We ran LAK on GeSc (Cmcm, orthorhombic) and found that its density of states within about 0.2 eV of the Fermi level is 0.456 states/eV per atom and its mean Fermi velocity is 5.013 10⁵ m/s.

We ran HSE06 hybrid DFT on Hf2GeN (P63/mmc) (+2.4% biaxial strain in the (0001) plane, other dimensions held) and found that its density of states within about 0.2 eV of the Fermi level is 0.324 states/eV per atom, its energy relative to the unstrained cell is 20.08 meV/atom and its mean in-plane stress, positive in tension is 8.358 GPa.